crystal	space group	system	functional	result
Co	Fm-3m	(111) surface, 14.2 Å film	PBE	average nearest-neighbor distance ⟨d_NN⟩ 2.453 Å; z_max − z_min of the slab's atomic positions 12.09 Å; shortest interatomic distance 2.433 Å
Bi₂Cu₃	No. 164	freestanding sheet, 2 ML	PBE+D3(BJ)	average nearest-neighbor distance ⟨d_NN⟩ 2.548 Å; vertical height h between the lowest and highest atoms 11.55 Å; mean interlayer d-spacing 7.226 Å